Compound & Space group & Case & Theory & Result \\
\hline
Ag2 Cu1 Sn1 & P$\bar{6}$m2, hexagonal & P = 4 GPa & MS2 & density of states within about 0.2 eV of the Fermi level 0.327 states/eV per atom \\
As1 Ga4 P1 Sb2 & Cm, monoclinic & (001) plane strained biaxially by +1.6%, remaining dimensions unchanged & PW91 & energy relative to the unstrained cell 4.923 meV/atom; mean in-plane stress, positive in tension 1.960 GPa \\